{"compound": "Hf2Ni2Sn", "space_group": "P42/mnm", "system": "(100) surface plane, 3.5 Å film", "method": "PBEsol+DMFT", "theoretical band gap [eV]": 0.00}
{"compound": "NaSnF2Cl", "space_group": "P21/m", "system": "(010) surface, 9.9 Å film", "method": "HISS", "electron affinity [eV]": 1.46}
{"compound": "Hf2WIrO8", "space_group": "Cmm2", "method": "MACE-MPA-0 (machine-learned potential)", "isotropic shear modulus μ (Hill approximation) [GPa]": 67.34, "aggregate Young's modulus Y (VRH) [GPa]": 182.9, "ν_VRH": 0.358, "longitudinal sound velocity v_l (polycrystalline) [km s⁻¹]": 5.587, "polycrystalline transverse sound velocity [km s⁻¹]": 2.626, "Debye temperature from elastic wave velocities [K]": 382.2}
{"compound": "Sr3MgIn2", "space_group": "P4/mmm", "system": "(110) surface plane, 11.5 Å film", "method": "PET-OMat-S (machine-learned potential)", "surface energy γ [J/m^2]": 0.39}
{"compound": "ZrCd", "space_group": "P4/nmm", "system": "(100) surface plane, 9.2 Å film", "method": "v2-sregTM", "near-Fermi-level density of states (DOS, window half-width ≈ 0.2 eV) [states/eV per atom]": 1.026}
{"compound": "Y3RhAgPdGa3", "space_group": "P-6", "method": "MACE-MPA-0 (machine-learned potential)", "incompressibility [GPa]": 82}
{"compound": "Nb5Si3", "space_group": "Fmmm", "system": "Pd substituting for Si (9-fold site), 1 in 12", "method": "r2SCAN meta-GGA", "a [angstrom]": 9.347, "b lattice parameter [angstrom]": 9.322, "cell length c [angstrom]": 11.93, "doped-site bond distance d_avg, averaged over the 9 nearest neighbours [angstrom]": 2.652, "relative change in volume per atom [%]": 0.906}
{"compound": "KIn2ClBr2", "space_group": "I4/mmm", "system": "Rb substituting for K, 1 in 5", "method": "DFT (PBEsol)", "reflectance (589 nm) [%]": 21.99, "real refractive index (589 nm)": 2.716, "imaginary part of the refractive index at 589 nm": 0.341, "real refractive index (193 nm)": 1.512, "imaginary part of the refractive index at 193 nm": 1.179}